Within DD-r2SCAN, Sc$_{\mathrm{Hf}}$-Ta$_{\mathrm{Hf}}$ in HfZrO$_4$ (space group Pc) (an ordered alloy, in its lowest form at each charge) (remark: not checked against measurements) is found to have a charge-state -1 relaxation volume, Fermi level pinned to the valence band edge of -0.4 Å^3 and a defect relaxation volume in charge state -1 at E$_F$ = E$_{CBM}$ of -2.5 Å^3.
Interstitial phosphorus (P$_{\mathrm{i}}$) diffusion in RuO$_2$ (space group P4$_2$/mnm) (at the highest saddle for diffusion in three dimensions, P next to 5 O) was studied in DFT (r2SCAN) (remark: run without spin, though r2SCAN would give the crystal moments; rough, from a coarse k-mesh), where its relaxation volume equals 14.4 Å^3.
Ga$_{\mathrm{As}}$-Si$_{\mathrm{As}}$ in ZB GaAs (in its lowest form at each charge) was studied in DD-r2SCAN (remark: the spin is unsure), where its defect relaxation volume for q = 0 equals 5.2 Å^3, its lowest (most negative or least positive) strain derivative of the formation energy among defect orientations, (001) biaxial tension, q = 0 equals -70 meV/%, its maximum dE_f/dε over defect orientations for biaxial tensile strain in the (001) plane, charge state 0 equals 26 meV/%, its minimum ∂E$_{form}$/∂ε over orientations, uniaxial tension along [110] with lateral relaxation, charge state 0 equals -71 meV/% and its dE_f/dε for uniaxial stress ∥ [110] (ε > 0 in tension, q = 0, max. over orientations) equals 46 meV/%.
Ge$_{\mathrm{Al}}$-Zn$_{\mathrm{Al}}$ in wurtzite AlN (in its lowest form at each charge) was studied in hybrid DFT (HSE06) (remark: not checked against measurements), where its charge-state +1 relaxation volume, Fermi level pinned to the valence band edge equals 4.6 Å^3, its defect relaxation volume in charge state +1 at E$_F$ = E$_{CBM}$ equals 11.6 Å^3, its dE_f/dε_∥ ((001) biaxial strain, tension positive, charge state +1, E$_F$ = E$_{VBM}$) equals -29 meV/%, its rate of change of the formation energy with uniaxial-stress tensile strain along [100], q = +1, Fermi energy at the valence band edge, lowest value over orientations equals -13 meV/% and its max ∂E$_{form}$/∂ε for [100] uniaxial stress, tension positive, maximum taken over orientations, charge state q = +1, ε$_F$ = VBM equals -8 meV/%.
Within DFT (r2SCAN), interstitial S in Ni3Al (space group Pm-3m) (most stable site, S next to 6 Ni) (remark: run without spin, though r2SCAN would give the crystal moments; rough, from a coarse k-mesh) is found to have a relaxation volume of 19.9 Å^3.
Within DFT (r2SCAN), the point defect Nb$_{\mathrm{Si}}$ in 4H-SiC (space group P6$_3$mc) (in its lowest form at each charge) (remark: not checked against measurements) is found to have a defect relaxation volume for q = 0 of 8.6 Å^3, a dE_f/dε for biaxial strain in the (001) plane, tension positive, q = 0 of -282 meV/%, a minimum ∂E$_{form}$/∂ε over orientations, uniaxial tension along [100] with lateral relaxation, charge state 0 of -124 meV/% and a dE_f/dε for uniaxial stress ∥ [100] (ε > 0 in tension, q = 0, max. over orientations) of -91 meV/%.
Y$_{\mathrm{Hf}}$-V$_{\mathrm{O}}$ in HfSiO$_4$ (space group I4$_1$/amd) (in its lowest form at each charge) was studied in DFT (r2SCAN) (remark: not checked against measurements), where its charge-state +1 relaxation volume, Fermi level pinned to the valence band edge equals 7.9 Å^3, its defect relaxation volume in charge state +1 at E$_F$ = E$_{CBM}$ equals 11.9 Å^3, its dE_f/dε_∥ ((001) biaxial strain, tension positive, charge state +1, E$_F$ = E$_{VBM}$) equals -128 meV/%, its rate of change of the formation energy with uniaxial-stress tensile strain along [100], q = +1, Fermi energy at the valence band edge, lowest value over orientations equals -110 meV/% and its max ∂E$_{form}$/∂ε for [100] uniaxial stress, tension positive, maximum taken over orientations, charge state q = +1, ε$_F$ = VBM equals -12 meV/%.
C$_{\mathrm{O}}$-N$_{\mathrm{O}}$ in HfO$_2$ (space group Pca2$_1$) (in its lowest form at each charge) was studied in DD-r2SCAN (remark: not checked against measurements), where its charge-state +1 relaxation volume, Fermi level pinned to the valence band edge equals 4.8 Å^3, its defect relaxation volume in charge state +1 at E$_F$ = E$_{CBM}$ equals 6.7 Å^3, its dE_f/dε_∥ ((001) biaxial strain, tension positive, charge state +1, E$_F$ = E$_{VBM}$) equals -309 meV/% and its strain sensitivity of the charged-state formation energy at the VBM, q = +1, uniaxial tensile stress along [100], signed per unit tensile strain equals -143 meV/%.
Within DFT (r2SCAN), N on O's site next to N on O's site in alpha-quartz GeO2 (space group P3121) (in its lowest form at each charge) (remark: not checked against measurements) is found to have a charge-state +1 relaxation volume, Fermi level pinned to the valence band edge of -19.8 Å^3 and a defect relaxation volume in charge state +1 at E$_F$ = E$_{CBM}$ of -13.1 Å^3.
Within HSEsol, Li$_{\mathrm{Ga}}$-H$_{\mathrm{i}}$ in α-GaN (in its lowest form at each charge) (remark: not checked against measurements) is found to have a defect relaxation volume for q = 0 of 4.5 Å^3, a dE_f/dε for biaxial strain in the (001) plane, tension positive, q = 0 of -80 meV/%, a minimum ∂E$_{form}$/∂ε over orientations, uniaxial tension along [100] with lateral relaxation, charge state 0 of -51 meV/% and a dE_f/dε for uniaxial stress ∥ [100] (ε > 0 in tension, q = 0, max. over orientations) of -14 meV/%.
Be$_{\mathrm{In}}$-S$_{\mathrm{P}}$ in ZB InP (in its lowest form at each charge) was studied in DFT (r2SCAN), where its defect relaxation volume for q = 0 equals -23.7 Å^3, its dE_f/dε for biaxial strain in the (001) plane, tension positive, q = 0 equals 92 meV/%, its minimum ∂E$_{form}$/∂ε over orientations, uniaxial tension along [110] with lateral relaxation, charge state 0 equals 42 meV/% and its dE_f/dε for uniaxial stress ∥ [110] (ε > 0 in tension, q = 0, max. over orientations) equals 49 meV/%.
Sb on Si's site next to interstitial C in diamond cubic Si (space group Fd-3m) (in its lowest form at each charge) was studied in DFT (r2SCAN), where its charge-state +1 relaxation volume, Fermi level pinned to the valence band edge equals 20.9 Å^3, its defect relaxation volume in charge state +1 at E$_F$ = E$_{CBM}$ equals 18.0 Å^3, its biaxial strain coefficient of the defect formation energy ((001) plane, tensile positive), lowest value over all orientations, charge state +1, Fermi energy at the valence-band edge equals -246 meV/%, its maximum dE_f/dε over defect orientations for biaxial tensile strain in the (001) plane, q = +1, E$_F$ at the VBM equals 13 meV/%, its rate of change of the formation energy with uniaxial-stress tensile strain along [110], q = +1, Fermi energy at the valence band edge, lowest value over orientations equals -126 meV/% and its max ∂E$_{form}$/∂ε for [110] uniaxial stress, tension positive, maximum taken over orientations, charge state q = +1, ε$_F$ = VBM equals 47 meV/%.